rev-vdW-DF2//r2SCAN+rVV10 run on amorphous Ta2O5 with 4.7 OH per nm², reaction O-H* + Hf(NEtMe)4 → O-Hf(NEtMe)3* + HNEtMe (Hf(NEtMe)4 = tetrakis(ethylmethylamido)hafnium), 1.27 nm² cell (remark: not checked against measurements; one patch of a glass that a learned potential made; the slab has a lower form) finished: ΔEr for forming the adsorbed products from the non-interacting reactants = -2.62 eV, reaction energy to the fully separated products, referenced to the separated reactants = -1.71 eV, energy of desorption of the volatile product = 0.91 eV
r2SCAN+rVV10 run on bare W(110), reaction HfCp(NMe2)3 → C11H22HfN3* + H* (by C-H scission; HfCp(NMe2)3 = (cyclopentadienyl)tris(dimethylamido)hafnium) at a full inhibitor layer of butanal (bound by butanal → C4H7O* + ½ H2; 4.0 per nm²), 1.48 nm² cell (remark: not checked against measurements; a product has no bond to the surface, and might desorb) finished: ΔEr for forming the adsorbed products from the non-interacting reactants = -0.08 eV
r2SCAN+rVV10//rev-vdW-DF2 run on reaction cyclo[CH2CHCHCHCHCH]* → C6H6* + H* on Si-terminated tetragonal MoSi2(112) (remark: not checked against measurements) finished: reaction energy with each species adsorbed separately = -0.26 eV
r2SCAN+rVV10//rev-vdW-DF2 run on reaction Rh(cyclo[CCHCHCHCH])(C2H4)2* → Rh(C2H4)2* + cyclo[CCHCHCHCH]* on Si-terminated MnP-type RhSi(011) (axes b < a < c) (remark: this method puts whole depositions too far uphill) finished: reaction energy with each species adsorbed separately = -0.46 eV
rev-vdW-DF2//r2SCAN+rVV10 run on hydroxylated ZrO₂(-111) in the monoclinic phase, with 4.5 bridging OH/nm², reaction O-H* + MoCl5 → O-MoCl4* + HCl at a full inhibitor layer of acetic acid (bound by AcOH + OH* → C2H3O2* + H2O; 4.5 per nm²), less one molecule per cell,, 1.33 nm² cell (remark: not checked against measurements) finished: ΔEr for forming the adsorbed products from the non-interacting reactants = -1.10 eV, reaction energy to the fully separated products, referenced to the separated reactants = -0.88 eV
optB88-vdW//rev-vdW-DF2 run on CH₂C* dissociation into CH₂* and C* on the Si-terminated NiSi₂(111) surface (remark: not checked against measurements) finished: reaction energy with each species adsorbed separately = 1.37 eV
ωB97M-V//r2SCAN+rVV10 run on amorphous InGaZnO4 with 6.9 OH per nm², reaction O-H* + O-ZnEt* → (O)2Zn* + C2H6 (later ligand exchange; following O-H* + ZnEt2 → O-ZnEt* + C2H6; the grafted Zn is bonded to two O of the surface), 1.16 nm² cell (remark: not checked against measurements; may be largely strain; one patch of a glass that a learned potential made) finished: reaction energy including product desorption = 1.26 eV, energy of reaction to the adsorbed products (desorption not included) = 0.90 eV, energy required to desorb the gaseous product = 0.36 eV
rev-vdW-DF2//r2SCAN+rVV10 run on OH-terminated amorphous SiO₂ (4.1 OH nm⁻²), reaction [C2H3O2]* + Hf(NEtMe)4 → NEtMe* + [C2H3O2]Hf(NEtMe)3 (Hf(NEtMe)4 = tetrakis(ethylmethylamido)hafnium) at a full inhibitor layer of acetic acid (bound by AcOH + OH* → C2H3O2* + H2O; 3.4 per nm²), less one molecule per cell,, 1.45 nm² cell (remark: not checked against measurements; one patch of a glass that a learned potential made; the slab has a lower form) finished: ΔEr for forming the adsorbed products from the non-interacting reactants = -1.38 eV, reaction energy to the fully separated products, referenced to the separated reactants = -0.72 eV
rev-vdW-DF2 on r2SCAN+rVV10 geometries run on a-Si₂N₂O, reaction Si-N + H2 → Si-H + H-N of one molecule with one Si-N bond, mean over 3 typical bonds (remark: the same calculation in r2SCAN+rVV10 missed its lab check on reaction energies; a learned potential made the glass; at some sites the attacked bond doesn't fully break) finished: E(product) − E(empty glass) − E(free molecule) = 1.82 eV
RPBE//rev-vdW-DF2 run on dissociation of adsorbed SiF₄ into adsorbed SiF₃ and an adsorbed F atom on Si-terminated PtSi(011) (axes b < a < c) (remark: not checked against measurements) finished: reaction energy with each species adsorbed separately = -1.05 eV
RPBE//rev-vdW-DF2 run on reaction Ru(Me-amd)2(CO)2* → Ru(Me-amd)(CO)2* + Me-amd* on Ru(10-11), Me-amd: N,N'-dimethylacetamidinate (remark: this method puts whole depositions too far uphill) finished: reaction energy with each species adsorbed separately = -1.43 eV
r2SCAN+rVV10 run on (111) surface of rhodium carrying 4.0 Cl per nm² on the terrace, etch step *RhCl + *Cl → RhCl2(g) (the Rh is an adatom, and takes Cl from the terrace), 0.99 nm² cell (remark: not checked against measurements; r2SCAN+rVV10's magnetism here may be an artefact; the open-shell product is less sure) finished: net reaction energy after product desorption = 3.94 eV, E_des(product) = 4.20 eV, E_des of the product from its lowest-energy adsorbed state found = 4.46 eV
rev-vdW-DF2 run on *Mo(C₆H₆)₂ → *Mo(C₆H₆) + *C₆H₆ on the Si-terminated (110) facet of Mo₃Si (remark: this method puts whole depositions too far uphill) finished: reaction energy with each species adsorbed separately = -2.21 eV
r2SCAN+rVV10//rev-vdW-DF2 run on dissociation of cyclo[CCHCHCHCH]* into cyclo[CCCHCHCH]* and H* on the Al-terminated (001) slab of θ-CuAl₂ (remark: not checked against measurements; the surface itself rearranges) finished: reaction energy with each species adsorbed separately = 0.48 eV
r2SCAN+rVV10 run on Si(100)-(2×1) surface with every surface dimer terminated by one F per atom, etch step (*Si)SiF3 + *Ge-F → *Si + *Ge + SiF4(g) (SiF4 leaving, with a neighbour's F; once the site has reacted with 2 F2; Ge in place of one of the site's Si neighbours), 1.18 nm² cell (remark: this method missed its lab check on desorption) finished: net reaction energy after product desorption = 0.11 eV, E_des(product) = 0.43 eV
optB88-vdW//rev-vdW-DF2 run on dissociation of adsorbed CHCHCHCHC into adsorbed CHCHCHC and adsorbed CH on the Ru/Si-terminated (110) surface of CsCl-type RuSi (remark: not checked against measurements; the surface itself rearranges) finished: reaction energy with each species adsorbed separately = 0.98 eV